Crystal; Symmetry; Functional; Result
B2 RhGa; Pm-3m; r2SCAN, from the Fermi surface; directionally averaged Drude plasma energy 5.32 eV
Fe7(BP4O16)(PO4)4; P1; r2SCAN+U; ΔH_f -2.21 eV atom⁻¹